DFT results

Ag2 Ba1 La2 Sn2 (space group R-3m) was studied in DFT-r2SCAN, where its solar absorptivity of the opaque material equals 47 %, its luminous transmittance of a 10 nm thick film equals 18 %, its spectral width of the hyperbolic regime equals 0.00 eV and its average interband contribution to Im(ε) in the 800–2500 nm range equals 16.
Ba1 Bi1 Ca1 (space group I4/mmm) was studied in r²SCAN+rVV10, where its solar absorptivity of the opaque material equals 65 %, its luminous transmittance of a 10 nm thick film equals 41 %, its spectral width of the hyperbolic regime equals 0.00 eV and its average interband contribution to Im(ε) in the 800–2500 nm range equals 5.2.
Al1 Ge1 (space group P-1) was studied in DFT-r2SCAN, where its solar absorptivity of the opaque material equals 48 %, its luminous transmittance of a 10 nm thick film equals 15 %, its spectral width of the hyperbolic regime equals 0.00 eV and its average interband contribution to Im(ε) in the 800–2500 nm range equals 15.
Within r²SCAN+rVV10, Po2 S1 Sb2 (space group R-3m) is found to have a solar absorptivity of the opaque material of 37 %, a luminous transmittance of a 10 nm thick film of 7 %, a spectral width of the hyperbolic regime of 0.00 eV and an average interband contribution to Im(ε) in the 800–2500 nm range of 22.
Within DFT-r2SCAN, Am1 Ir1 O6 Ra2 (space group Fm-3m) is found to have a solar absorptivity of the opaque material of 55 %, a luminous transmittance of a 10 nm thick film of 94 % and an average interband contribution to Im(ε) in the 800–2500 nm range of 18.
TlPbIrO4 (space group Imma) was studied in DFT-r2SCAN, where its solar absorptivity of the opaque material equals 64 %, its luminous transmittance of a 10 nm thick film equals 72 %, its spectral width of the hyperbolic regime equals 0.03 eV and its average interband contribution to Im(ε) in the 800–2500 nm range equals 18.
Within r²SCAN+rVV10, Cu1 Ga1 Hg2 Se4 (space group I-4) is found to have a solar absorptivity of the opaque material of 69 %, a luminous transmittance of a 10 nm thick film of 47 %, a spectral width of the hyperbolic regime of 0.00 eV and an average interband contribution to Im(ε) in the 800–2500 nm range of 3.5.
Within DFT-r2SCAN, As2 Au2 Ca1 Sr1 (space group P-3m1) is found to have a solar absorptivity of the opaque material of 59 %, a luminous transmittance of a 10 nm thick film of 25 %, a spectral width of the hyperbolic regime of 0.00 eV and an average interband contribution to Im(ε) in the 800–2500 nm range of 8.9.
Within DFT-r2SCAN, hafnium nitride (HfN) (space group P6_3/mmc) is found to have a solar absorptivity of the opaque material of 41 %, a luminous transmittance of a 10 nm thick film of 23 %, a spectral width of the hyperbolic regime of 0.00 eV and an average interband contribution to Im(ε) in the 800–2500 nm range of 29.
Within DFT-r2SCAN, Cu2 Ge1 O3 (space group Imm2) is found to have a solar absorptivity of the opaque material of 82 %, a luminous transmittance of a 10 nm thick film of 79 %, a spectral width of the hyperbolic regime of 0.00 eV and an average interband contribution to Im(ε) in the 800–2500 nm range of 1.4.
Bi4Te3 (space group R-3m) was studied in r²SCAN+rVV10, where its solar absorptivity of the opaque material equals 37 %, its luminous transmittance of a 10 nm thick film equals 7 %, its spectral width of the hyperbolic regime equals 0.00 eV and its average interband contribution to Im(ε) in the 800–2500 nm range equals 26.
europium oxybromide (EuOBr) (space group P4/nmm) was studied in r²SCAN+rVV10, where its solar absorptivity of the opaque material equals 87 %, its luminous transmittance of a 10 nm thick film equals 89 %, its spectral width of the hyperbolic regime equals 0.00 eV and its average interband contribution to Im(ε) in the 800–2500 nm range equals 2.5.